Relaxed structures from a DFT study of an O vacancy near the interface of HfO2/SiO2 on Si(001) (model 2)

They can include metastable forms and reference structures, such as a clean host or a free molecule. Learned potentials proposed many of the starting structures, and made any amorphous part.

A periodic cell (H4Hf33O129Si122, charge +1, net moment 1 μB), relaxed in r2SCAN:
288
Lattice="10.8885 0 0 0 10.8885 0 -0.2638 -0.329 39.0348" pbc="T T T"
O 2.695 8.089 0.233
O 7.877 8.056 0.207
O 2.563 2.688 0.38
Si 1.586 6.938 0.609
Si 8.95 9.242 0.577
Si 1.438 1.566 0.738
Si 7.223 1.654 0.65
Si 8.841 3.482 0.735
Si 6.752 6.973 0.715
Si 3.766 9.241 0.734
Si 3.666 3.779 0.885
Si 10.703 8.07 1.737
Si 5.369 2.556 1.899
Si 7.92 5.293 1.92
Si 10.652 2.619 1.999
Si 2.547 10.793 1.976
Si 2.53 5.38 2.12
Si 5.28 8.111 2.115
Si 8.01 10.814 2.061
Si 9.38 6.681 3.204
Si 3.977 1.23 3.311
Si 6.61 3.961 3.347
Si 1.143 9.393 3.255
Si 9.431 1.199 3.413
Si 1.113 4.003 3.379
Si 3.949 6.692 3.434
Si 6.624 9.491 3.428
Si 2.574 2.614 4.646
Si 8.038 8.044 4.64
Si 8.015 2.6 4.685
Si 5.285 5.296 4.75
Si 10.672 5.369 4.706
Si 2.525 8.069 4.675
Si 10.765 10.718 4.732
Si 5.254 10.801 4.774
Si 1.252 1.224 6.034
Si 1.194 6.695 6.047
Si 6.681 6.678 6.035
Si 6.66 1.262 6.076
Si 3.911 3.944 6.08
Si 9.355 3.964 6.061
Si 3.891 9.398 6.072
Si 9.379 9.372 6.067
Si 5.308 2.607 7.436
Si 10.759 2.586 7.376
Si 2.554 5.329 7.411
Si 8.01 5.32 7.422
Si 5.289 8.021 7.389
Si 10.744 8.026 7.431
Si 2.568 10.763 7.439
Si 8.011 10.755 7.408
Si 9.396 1.228 8.749
Si 3.961 1.218 8.766
Si 1.214 3.944 8.761
Si 6.671 3.969 8.804
Si 3.936 6.67 8.782
Si 9.386 6.657 8.776
Si 1.212 9.383 8.792
Si 6.658 9.367 8.756
Si 2.609 2.591 10.094
Si 8.083 2.613 10.136
Si 10.73 5.284 10.126
Si 8.026 8.01 10.126
Si 5.309 10.728 10.108
Si 10.703 10.716 10.12
Si 5.299 5.316 10.155
Si 2.588 8.036 10.164
Si 1.225 1.2 11.374
Si 6.717 1.193 11.405
Si 3.968 3.918 11.498
Si 1.188 6.641 11.473
Si 6.693 6.655 11.512
Si 3.978 9.397 11.524
Si 9.357 9.353 11.524
Si 9.428 3.96 11.575
Si 2.546 -0.097 12.783
Si -0.016 2.531 12.812
Si 5.4 2.517 12.779
Si 2.56 5.284 12.806
Si 8.009 5.306 12.947
Si 10.707 7.961 12.877
Si 5.389 8.051 12.878
Si 7.996 10.755 12.85
Si 9.464 1.189 14.118
Si 3.94 1.26 14.114
Si 3.98 6.632 14.097
Si 1.231 9.37 14.121
Si 1.343 3.843 14.242
Si 6.689 3.82 14.267
Si 6.647 9.478 14.335
Si 9.328 6.689 14.376
Si 4.924 4.912 15.345
Si 10.512 4.912 15.391
Si 2.797 8.175 15.371
Si 8.35 2.651 15.549
Si 3.371 3.118 15.465
Si 4.866 10.539 15.544
Si 10.619 10.551 15.458
Si 8.271 8.452 15.703
O 9.386 3.857 15.934
O 3.851 9.304 15.924
O 9.501 9.481 16.042
H 0.371 0.309 16.637
O 0.454 5.289 16.724
O 2.11 7.437 16.652
H 5.223 5.275 16.761
O 8.047 1.84 16.938
O 5.081 0.394 16.992
O 3.811 2.708 17.034
O 7.577 8.264 17.199
Si 1.227 6.418 17.513
Si 4.674 1.665 17.92
O 0.063 7.289 18.216
Si 7.622 1.397 18.437
O 2.196 5.559 18.503
O 7.572 10.648 18.527
O 6.112 2.028 18.631
Si 7.626 9.038 18.626
O 3.978 7.343 19.078
O 3.627 1.421 19.167
O 8.956 8.562 19.436
O 4.261 9.884 19.401
O 8.7 1.937 19.533
Si 10.393 7.831 19.608
O 6.411 8.44 19.561
Si 3.148 6.083 19.679
Si 4.83 8.458 19.878
Si 3.714 0.246 20.236
O 4.245 5.052 20.233
O 0.633 8.687 20.319
O 10.533 3.683 20.565
O 10.01 6.52 20.564
Si 9.713 2.27 20.779
O 6.849 5.674 20.766
O 2.1 6.465 20.891
O 2.308 10.652 20.941
O -0.081 1.031 20.974
Si 5.476 4.994 21.279
O 4.304 8.284 21.428
O 4.648 0.606 21.494
O 5.645 3.45 21.693
Hf 8.309 6.602 21.685
Hf 2.06 8.4 21.684
Hf 0.307 5.128 21.795
O 7.047 10.409 21.844
Si 1.094 0.43 21.898
O 8.851 2.296 22.167
O 9.142 8.608 22.275
Si 5.703 0.13 22.579
O 6.855 7.837 22.615
Si 7.708 9.236 22.746
O 0.768 9.905 22.687
O 9.24 5.313 22.772
O 5.138 5.648 22.795
O 1.743 1.472 22.909
O 0.65 7.208 22.937
O 0.064 3.628 23.079
O 2.138 4.889 23.085
O 6.08 1.391 23.544
O 2.967 8.071 23.522
Hf 5.485 3.476 23.631
Hf 4.977 7.637 23.626
O 5.344 9.867 23.698
Hf 9.178 3.183 23.894
Hf 10.487 8.691 23.934
Hf 1.702 3.072 24.108
O 3.77 2.764 24.343
O 7.289 3.876 24.302
O 7.99 9.785 24.252
Hf 2.087 6.407 24.428
O 9.055 7.51 24.825
O -0.052 2.26 25.192
O 3.922 6.451 25.195
Hf 6.685 0.305 25.311
O 8.328 1.719 25.26
O 0.758 5.095 25.312
O 6.238 7.426 25.257
O 0.031 10.101 25.369
O 0.767 7.689 25.569
O 5.356 4.279 25.921
O 9.234 4.294 25.89
Hf 10.05 6.168 26.011
O 2.099 3.212 26.136
Hf 9.86 0.715 26.276
O 5.913 1.868 26.26
Hf 7.702 8.474 26.29
Hf 7.297 3.474 26.446
Hf 3.993 2.668 26.47
O 5.754 9.949 26.534
O 8.259 10.417 26.634
Hf 5.374 6.181 26.748
Hf 0.293 3.584 26.984
Hf 1.156 9.237 27.005
O 3.394 0.913 27.268
O 9.242 7.561 27.294
O 3.061 8.925 27.342
O 7.143 5.204 27.468
O 9.792 2.184 27.69
O -0.094 5.448 27.801
O 6.567 7.69 27.791
O 0.154 -0.097 27.9
O 3.962 6.193 28.166
Hf 4.593 10.181 28.211
O 3.846 3.427 28.318
O 7.365 2.747 28.393
O 1.164 2.598 28.513
O 0.912 7.958 28.506
Hf 10.057 7.034 29.148
Hf 2.921 1.774 29.214
Hf 2.883 7.604 29.195
O 4.812 0.992 29.324
Hf 10.606 1.312 29.422
O 6.573 10.125 29.355
Hf 7.138 4.5 29.495
O 2.73 10.451 29.486
O 4.602 8.552 29.561
O 8.961 5.396 29.726
O 8.773 8.481 29.715
Hf 6.73 1.28 29.764
Hf 6.603 8.082 29.766
Hf 4.249 4.733 29.934
O 8.765 0.726 29.962
O 6.036 6.136 30.106
O 5.745 3.196 30.338
O 2.68 5.983 30.402
O 1.431 1.287 30.62
O 2.904 3.281 30.75
O 10.514 3.021 30.941
O -0.123 10.232 30.937
O 10.675 6.607 31.028
O 2.029 8.289 31.013
Hf 8.85 10.004 31.208
Hf 1.921 10.214 31.259
Hf 9.674 4.822 31.527
O 7.836 3.996 31.577
O 6.849 1.2 31.723
O 7.53 8.357 31.756
Hf 1.411 2.917 31.941
O 4.853 4.679 32.124
Hf 1.584 6.657 32.165
Hf 6.146 2.936 32.401
O 0.775 4.749 32.447
O 3.589 10.243 32.505
O 4.336 1.97 32.845
O 1.707 0.948 33.031
O 5.928 6.923 33.007
Si 7.422 7.438 33.076
Si 4.715 5.867 33.22
O 8.59 6.157 33.184
O 3.28 6.541 33.169
O 8.893 10.308 33.205
Si 3.582 0.692 33.336
O 0.613 7.657 33.608
O 6.608 3.227 34.338
O 1.277 2.886 34.357
O 7.778 8.27 34.397
O 9.924 4.294 34.591
Si 1.621 1.291 34.663
O 5.013 5.268 34.675
Si 8.685 9.613 34.65
Si 8.975 5.634 34.755
O 3.156 0.817 34.928
Si 0.11 7.833 35.123
Si 6.238 4.438 35.319
O 10.146 9.205 35.265
Si 0.427 3.91 35.378
O 7.597 5.347 35.499
O 9.896 6.681 35.522
O 0.555 0.705 35.664
O 1.397 5.125 35.675
O 7.861 10.41 35.807
O 1.355 7.664 36.165
O 0.175 3.026 36.705
O 5.627 4.201 36.788
Si 1.89 6.242 36.772
O 3.501 6.105 36.895
Si -0.078 1.44 37.002
O 9.242 1.224 37.097
Si 8.185 0.012 37.321
Si 4.656 5.206 37.635
O 6.927 0.651 38.136
O 1.096 5.923 38.157
O 8.908 9.723 38.187
O 0.657 0.808 38.268
H 8.973 3.559 38.395
O 5.641 6.208 38.423
O 3.862 4.192 38.567
H 4.152 9.485 38.561

A periodic cell (H4Hf33O129Si122, charge +1, net moment 1 μB), relaxed in r2SCAN:
288
Lattice="10.8885 0 0 0 10.8885 0 -0.2638 -0.329 39.0348" pbc="T T T"
O 7.881 8.049 0.215
O 2.695 8.073 0.235
O 2.566 2.678 0.373
Si 1.589 6.919 0.612
Si 8.957 9.227 0.606
Si 1.439 1.553 0.72
Si 7.224 1.641 0.677
Si 8.84 3.469 0.743
Si 6.753 6.963 0.711
Si 3.765 9.226 0.733
Si 3.666 3.765 0.891
Si 10.708 8.052 1.75
Si 5.367 2.545 1.911
Si 7.92 5.284 1.922
Si 10.656 2.603 1.994
Si 2.546 10.783 1.97
Si 2.531 5.366 2.127
Si 5.281 8.099 2.114
Si 8.012 10.8 2.083
Si 9.379 6.668 3.211
Si 3.973 1.217 3.314
Si 1.147 9.385 3.258
Si 9.438 1.192 3.421
Si 1.113 3.989 3.381
Si 6.611 3.954 3.352
Si 3.951 6.682 3.436
Si 6.62 9.476 3.437
Si 8.04 8.034 4.647
Si 2.575 2.604 4.65
Si 8.02 2.595 4.689
Si 10.674 5.357 4.71
Si 2.53 8.062 4.678
Si 10.771 10.71 4.738
Si 5.288 5.29 4.755
Si 5.252 10.791 4.779
Si 1.256 1.217 6.04
Si 1.196 6.688 6.047
Si 6.684 6.671 6.042
Si 6.662 1.256 6.076
Si 3.913 3.938 6.082
Si 9.357 3.957 6.067
Si 3.892 9.391 6.079
Si 9.382 9.366 6.07
Si 5.312 2.603 7.438
Si 10.763 2.581 7.381
Si 2.558 5.325 7.413
Si 8.014 5.315 7.428
Si 5.293 8.017 7.394
Si 10.748 8.021 7.432
Si 2.572 10.758 7.444
Si 8.015 10.751 7.409
Si 3.966 1.216 8.768
Si 9.399 1.225 8.752
Si 1.218 3.941 8.763
Si 6.674 3.965 8.808
Si 3.939 6.667 8.785
Si 9.39 6.655 8.779
Si 1.215 9.38 8.795
Si 6.662 9.365 8.759
Si 2.615 2.591 10.096
Si 8.087 2.613 10.138
Si 10.735 5.284 10.128
Si 8.032 8.01 10.128
Si 5.315 10.728 10.11
Si 10.708 10.716 10.123
Si 5.303 5.316 10.158
Si 2.593 8.035 10.166
Si 1.23 1.202 11.376
Si 6.722 1.194 11.407
Si 3.973 3.919 11.501
Si 1.192 6.642 11.476
Si 6.698 6.657 11.514
Si 3.983 9.398 11.525
Si 9.362 9.354 11.527
Si 9.433 3.962 11.576
Si 2.552 -0.094 12.783
Si -0.009 2.536 12.813
Si 5.406 2.52 12.78
Si 2.566 5.288 12.807
Si 8.016 5.31 12.949
Si 10.713 7.964 12.88
Si 5.396 8.055 12.878
Si 8.002 10.759 12.852
Si 9.471 1.195 14.118
Si 3.945 1.265 14.114
Si 3.986 6.638 14.096
Si 1.237 9.376 14.121
Si 1.348 3.85 14.245
Si 6.695 3.826 14.266
Si 6.652 9.485 14.336
Si 9.333 6.695 14.38
Si 4.931 4.918 15.343
Si 10.519 4.92 15.397
Si 2.805 8.183 15.37
Si 8.358 2.659 15.546
Si 3.376 3.126 15.461
Si 4.872 10.548 15.546
Si 10.626 10.559 15.458
Si 8.277 8.461 15.704
O 9.393 3.863 15.936
O 3.858 9.312 15.927
O 9.508 9.489 16.042
H 0.379 0.317 16.637
O 0.459 5.299 16.732
O 2.12 7.442 16.65
H 5.228 5.28 16.759
O 8.053 1.848 16.934
O 5.087 0.406 16.992
O 3.815 2.719 17.03
O 7.582 8.282 17.202
Si 1.232 6.432 17.515
Si 4.682 1.681 17.917
O 0.071 7.312 18.212
Si 7.63 1.417 18.436
O 2.2 5.581 18.514
O 7.58 10.669 18.533
O 6.119 2.047 18.627
Si 7.634 9.058 18.627
O 3.978 7.376 19.083
O 3.636 1.445 19.167
O 8.967 8.586 19.435
O 4.286 9.913 19.406
O 8.708 1.969 19.526
Si 10.405 7.858 19.604
O 6.423 8.455 19.563
Si 3.154 6.112 19.684
Si 4.841 8.482 19.883
Si 3.726 0.272 20.238
O 4.255 5.084 20.237
O 0.647 8.711 20.316
O 10.548 3.719 20.558
O 10.022 6.548 20.561
Si 9.725 2.307 20.768
O 6.861 5.705 20.763
O 2.107 6.492 20.899
O 2.316 10.672 20.93
O -0.074 1.062 20.956
Si 5.49 5.024 21.278
O 4.316 8.31 21.433
O 4.648 0.636 21.503
O 5.657 3.48 21.691
Hf 8.319 6.636 21.68
Hf 2.069 8.432 21.689
Hf 0.322 5.167 21.787
O 7.052 10.437 21.826
Si 1.101 0.46 21.88
O 8.868 2.338 22.159
O 9.157 8.638 22.265
Si 5.718 0.164 22.575
O 6.87 7.873 22.615
Si 7.726 9.273 22.732
O 0.772 9.943 22.681
O 9.248 5.347 22.77
O 5.154 5.679 22.794
O 1.758 1.509 22.877
O 0.659 7.25 22.947
O 0.084 3.675 23.072
O 2.16 4.931 23.098
O 6.105 1.423 23.537
O 2.983 8.108 23.527
Hf 5.494 3.502 23.631
Hf 4.992 7.661 23.626
O 5.371 9.904 23.703
Hf 9.191 3.235 23.883
Hf 10.493 8.738 23.94
Hf 1.73 3.1 24.082
O 8.024 9.84 24.227
O 3.792 2.753 24.332
O 7.293 3.903 24.31
Hf 2.096 6.452 24.44
O 9.056 7.568 24.829
O 8.342 1.754 25.238
O -0.029 2.304 25.164
O 3.938 6.468 25.189
Hf 6.699 0.322 25.297
O 0.764 5.154 25.324
O 6.252 7.436 25.254
O 0.066 10.15 25.37
O 0.77 7.744 25.586
O 5.36 4.27 25.922
O 9.242 4.354 25.863
Hf 10.046 6.231 26.011
O 2.128 3.263 26.105
Hf 9.876 0.753 26.238
O 5.93 1.865 26.279
Hf 7.678 8.507 26.31
Hf 4 2.656 26.467
Hf 7.319 3.47 26.452
O 5.78 9.942 26.52
O 8.278 10.454 26.616
Hf 5.379 6.175 26.741
Hf 0.318 3.663 26.932
Hf 1.172 9.301 27.039
O 3.36 0.889 27.236
O 9.221 7.595 27.303
O 3.069 8.893 27.329
O 7.132 5.181 27.487
O 9.761 2.297 27.606
O -0.105 5.497 27.803
O 6.556 7.674 27.792
O 0.135 -0.003 27.899
O 3.965 6.151 28.152
Hf 4.595 10.156 28.206
O 3.834 3.375 28.324
O 7.382 2.718 28.416
O 1.161 2.684 28.48
O 0.9 8.011 28.525
Hf 2.855 1.706 29.177
Hf 10.041 7.067 29.156
Hf 2.879 7.561 29.179
O 4.782 0.976 29.319
Hf 10.5 1.502 29.334
O 6.533 10.103 29.298
Hf 7.121 4.479 29.512
O 4.589 8.526 29.548
O 2.692 10.429 29.454
O 8.917 5.446 29.74
O 8.73 8.48 29.723
Hf 6.721 1.232 29.753
Hf 6.591 8.056 29.773
Hf 4.227 4.669 29.937
O 8.813 0.65 29.996
O 6.004 6.115 30.105
O 5.74 3.153 30.341
O 2.643 5.916 30.367
O 1.265 1.211 30.548
O 2.874 3.168 30.755
O 10.453 3.067 30.865
O 10.67 6.622 31.026
O 2.12 8.242 31.016
O -0.105 9.91 31.256
Hf 8.877 9.951 31.292
Hf 1.888 10.166 31.257
Hf 9.646 4.865 31.531
O 7.824 3.994 31.578
O 6.866 1.168 31.702
O 7.515 8.326 31.779
Hf 1.337 2.873 31.891
O 4.832 4.623 32.116
Hf 1.581 6.632 32.154
Hf 6.157 2.895 32.4
O 0.751 4.715 32.411
O 3.556 10.203 32.503
O 4.387 1.905 32.861
O 1.706 0.953 32.986
O 5.913 6.867 33.007
Si 7.396 7.406 33.096
Si 4.699 5.809 33.216
O 8.583 6.14 33.194
O 3.267 6.484 33.164
Si 3.58 0.657 33.325
O 8.787 10.317 33.274
O 0.605 7.582 33.623
O 1.252 2.869 34.329
O 6.619 3.19 34.34
O 7.742 8.222 34.428
Si 1.598 1.275 34.627
O 9.915 4.277 34.584
O 4.996 5.207 34.669
Si 8.639 9.574 34.693
Si 8.963 5.609 34.766
O 3.123 0.785 34.907
Si 0.095 7.795 35.13
Si 6.231 4.396 35.319
O 10.123 9.165 35.257
Si 0.42 3.889 35.367
O 7.581 5.319 35.498
O 9.879 6.649 35.547
O 0.532 0.687 35.63
O 1.394 5.098 35.676
O 7.824 10.342 35.871
O 1.342 7.638 36.173
O 0.166 3.001 36.689
O 5.623 4.174 36.793
Si 1.887 6.216 36.773
O 3.499 6.083 36.892
Si -0.085 1.414 36.98
O 9.235 1.196 37.087
Si 8.183 -0.012 37.356
Si 4.66 5.192 37.635
O 6.928 0.634 38.167
O 0.665 0.796 38.246
O 1.101 5.897 38.163
O 8.933 9.722 38.229
H 8.963 3.534 38.397
O 5.65 6.199 38.412
O 3.871 4.19 38.584
H 4.15 9.468 38.558

A periodic cell (H4Hf33O129Si122, charge +1, net moment 1 μB), relaxed in r2SCAN:
288
Lattice="10.8885 0 0 0 10.8885 0 -0.2638 -0.329 39.0348" pbc="T T T"
O 7.93 7.999 0.193
O 2.706 8.094 0.278
O 2.643 2.582 0.36
Si 7.338 1.651 0.632
Si 1.615 6.926 0.65
Si 8.997 9.193 0.557
Si 8.961 3.456 0.729
Si 6.819 6.898 0.691
Si 1.556 1.447 0.812
Si 3.715 3.733 0.806
Si 3.819 9.21 0.757
Si 10.747 8.057 1.764
Si 5.446 2.549 1.851
Si 8.014 5.258 1.915
Si 10.75 2.565 1.997
Si 8.074 10.782 2.036
Si 2.6 5.331 2.089
Si 5.35 8.053 2.09
Si 2.665 10.744 2.078
Si 9.442 6.658 3.216
Si 4.089 1.232 3.328
Si 6.681 3.935 3.327
Si 1.201 9.359 3.288
Si 9.496 1.163 3.402
Si 1.192 3.969 3.372
Si 4.01 6.648 3.415
Si 6.686 9.456 3.402
Si 8.097 8.025 4.639
Si 2.653 2.596 4.65
Si 8.08 2.571 4.67
Si 5.355 5.27 4.736
Si 10.746 5.341 4.699
Si 2.591 8.025 4.675
Si 10.825 10.7 4.744
Si 5.342 10.777 4.774
Si 1.316 1.212 6.031
Si 9.414 3.943 6.047
Si 6.736 6.663 6.028
Si 6.734 1.242 6.078
Si 3.98 3.932 6.08
Si 1.256 6.669 6.051
Si 3.952 9.381 6.058
Si 9.435 9.356 6.069
Si 5.372 2.591 7.431
Si 10.818 2.575 7.371
Si 2.617 5.312 7.413
Si 8.069 5.305 7.41
Si 5.345 8.009 7.382
Si 10.804 8.012 7.427
Si 2.628 10.746 7.429
Si 8.077 10.742 7.414
Si 6.709 9.36 8.749
Si 4.013 1.209 8.758
Si 9.454 1.225 8.75
Si 1.267 3.935 8.757
Si 6.726 3.962 8.798
Si 9.441 6.647 8.766
Si 3.987 6.667 8.778
Si 1.265 9.381 8.79
Si 2.658 2.583 10.088
Si 8.137 2.613 10.132
Si 5.347 5.313 10.146
Si 10.781 5.279 10.12
Si 8.082 8.006 10.111
Si 5.361 10.724 10.101
Si 10.759 10.721 10.124
Si 2.637 8.034 10.159
Si 1.267 1.216 11.387
Si 6.764 1.196 11.397
Si 4.008 3.917 11.489
Si 1.23 6.644 11.467
Si 6.741 6.661 11.493
Si 4.021 9.404 11.515
Si 9.401 9.357 11.515
Si 9.476 3.965 11.573
Si 2.587 -0.092 12.78
Si 5.44 2.519 12.767
Si 0.029 2.555 12.834
Si 2.602 5.29 12.797
Si 8.044 10.764 12.844
Si 8.046 5.314 12.931
Si 10.744 7.966 12.869
Si 5.444 8.064 12.854
Si 9.502 1.2 14.124
Si 3.97 1.279 14.107
Si 4.038 6.644 14.059
Si 1.263 9.377 14.114
Si 6.723 3.832 14.247
Si 1.373 3.892 14.272
Si 6.675 9.503 14.323
Si 9.342 6.708 14.362
Si 4.965 4.93 15.326
Si 2.848 8.176 15.327
Si 3.4 3.148 15.445
Si 10.518 4.955 15.412
Si 8.37 2.667 15.538
Si 4.887 10.558 15.54
Si 10.656 10.559 15.459
Si 8.289 8.48 15.694
O 9.412 3.866 15.921
O 3.885 9.309 15.906
O 9.523 9.5 16.039
H 0.414 0.306 16.641
O 2.191 7.373 16.581
H 5.264 5.293 16.743
O 0.338 5.398 16.795
O 8.037 1.891 16.942
O 5.076 0.4 17.001
O 3.821 2.733 17.014
O 7.583 8.315 17.195
Si 1.205 6.519 17.498
Si 4.658 1.684 17.912
O 0.13 7.571 18.11
Si 7.61 1.455 18.439
O 7.62 10.701 18.529
O 6.088 2.046 18.634
O 2.087 5.665 18.565
Si 7.596 9.095 18.614
O 3.586 1.462 19.142
O 3.979 7.363 19.096
O 4.142 9.914 19.41
Si 10.429 7.947 19.545
O 8.875 8.513 19.484
O 6.361 8.551 19.547
O 8.646 2.032 19.552
Si 3.076 6.164 19.721
Si 4.778 8.515 19.888
Si 3.657 0.309 20.236
O 4.118 5.074 20.272
O 0.583 8.843 20.329
O 10.09 6.576 20.391
O 6.712 5.846 20.627
O 10.505 3.708 20.657
Si 9.676 2.301 20.797
O 10.742 1.036 20.897
O 2.063 6.621 20.927
O 2.274 -0.129 21.012
Si 5.429 5.086 21.223
O 4.64 0.683 21.45
Hf 8.247 6.857 21.358
O 4.283 8.36 21.447
O 5.687 3.555 21.644
Hf 1.99 8.518 21.731
Hf 0.155 5.265 21.804
O 7.054 10.517 21.799
Si 1.001 0.52 21.903
O 8.858 2.262 22.213
O 9.13 8.703 22.251
Si 5.711 0.234 22.529
O 9.115 5.637 22.525
O 6.828 7.952 22.553
Si 7.701 9.336 22.713
O 0.701 10.025 22.744
O 5.102 5.718 22.758
O 1.53 1.669 22.868
O 0.592 7.354 22.973
O 1.998 5.007 23.083
O 10.726 3.91 23.261
O 6.053 1.493 23.506
O 2.947 8.172 23.539
Hf 5.434 3.575 23.576
Hf 4.946 7.694 23.569
O 5.378 9.974 23.666
Hf 9.073 3.103 23.969
Hf 10.391 8.798 24.002
Hf 1.554 3.225 24.111
O 3.663 2.889 24.243
O 8.04 9.904 24.199
O 7.245 3.902 24.298
Hf 1.993 6.523 24.443
O 9.003 7.609 24.949
O 3.855 6.481 25.144
O 10.703 2.287 25.226
O 6.182 7.46 25.232
Hf 6.625 0.305 25.256
O 8.228 1.736 25.361
O 0.754 5.152 25.402
O 0.023 10.167 25.461
O 0.685 7.756 25.616
O 5.265 4.324 25.812
O 9.134 4.363 25.956
O 1.987 3.149 26.129
Hf 10.014 6.231 26.083
O 5.803 1.878 26.194
Hf 3.924 2.719 26.318
Hf 9.78 0.72 26.378
Hf 7.17 3.48 26.431
Hf 7.594 8.472 26.368
O 5.654 9.953 26.425
O 8.186 10.394 26.638
Hf 5.236 6.255 26.692
Hf 0.193 3.588 27.017
Hf 1.163 9.329 27.115
O 3.364 0.964 27.249
O 3.078 8.787 27.191
O 9.03 7.446 27.448
O 6.863 5.144 27.524
O 9.719 2.2 27.786
O 6.373 7.719 27.801
O -0.13 5.449 27.852
O 0.054 -0.058 27.966
Hf 4.487 10.139 28.097
O 3.878 3.552 28.178
O 3.872 6.239 28.189
O 7.242 2.685 28.365
O 1.083 2.623 28.545
O 0.773 7.929 28.483
O 6.465 10.129 29.042
Hf 2.948 1.977 29.097
Hf 9.996 6.923 29.241
Hf 2.745 7.71 29.226
O 2.396 9.985 29.199
O 4.577 0.828 29.46
Hf 7.186 4.437 29.499
Hf 10.591 1.328 29.55
O 4.499 8.594 29.601
Hf 6.57 1.194 29.717
O 8.983 5.217 29.734
Hf 6.436 8.128 29.832
Hf 4.159 4.885 29.862
O 6.015 6.045 29.928
O 8.64 0.728 30.05
O 8.648 8.289 30.063
O 5.568 3.289 30.176
O 2.743 6.101 30.494
O 1.687 1.261 30.552
O 2.818 3.482 30.572
O -0.126 10.395 30.834
O -0.146 6.342 31.012
O 10.628 2.765 31.144
O 1.841 8.225 31.107
Hf 1.892 10.157 31.113
Hf 8.832 10.023 31.257
O 7.773 3.774 31.421
Hf 9.745 4.595 31.597
O 6.884 9.274 31.611
O 6.478 1.224 31.666
Hf 1.673 2.82 32.026
O 4.832 4.857 32.035
O 3.696 10.3 32.152
Hf 5.981 3.04 32.251
Hf 1.551 6.548 32.271
O 5.506 7.421 32.379
O 0.916 4.577 32.526
O 3.888 2.141 32.594
O 1.694 0.733 33.05
Si 6.236 8.745 33.031
Si 3.567 0.658 33.101
Si 4.749 6.12 33.062
O 8.972 10.318 33.218
O 9.046 5.307 33.278
O 3.22 6.463 33.348
O 0.498 7.545 33.606
O 7.454 8.436 34.087
O 6.285 3.298 34.175
O 5.633 5.841 34.374
O 1.553 2.663 34.531
Si 8.572 9.544 34.597
O 3.392 0.597 34.735
Si 1.813 1.042 34.697
Si 9.191 5.128 34.867
O 10.145 3.819 35.106
Si -0.02 7.628 35.122
Si 6.278 4.572 35.155
O 9.917 8.932 35.264
O 9.925 6.382 35.545
O 7.787 4.913 35.615
Si 0.743 3.609 35.66
O 0.863 0.383 35.776
O 1.584 4.943 35.839
O 7.863 10.399 35.791
O 1.268 7.564 36.129
O 5.358 4.36 36.45
Si 1.882 6.221 36.817
O 9.502 1.056 37.041
O 0.694 2.672 36.974
O 3.495 6.268 36.987
Si 0.205 1.126 37.104
Si 8.31 -0.026 37.285
Si 4.623 5.246 37.576
O 7.101 0.699 38.101
O 1.087 5.923 38.205
O 8.95 9.642 38.155
O 0.781 0.446 38.428
H 9.086 3.503 38.377
O 5.738 6.071 38.399
O 3.877 4.146 38.468
H 4.172 9.473 38.575
